First-principles data

TiS2 [Pa-3, #205] | MACE-MPA-0 (machine-learned potential) (remark: without LO-TO splitting) | maximum zone-center phonon frequency (no LO-TO splitting) 270 cm-1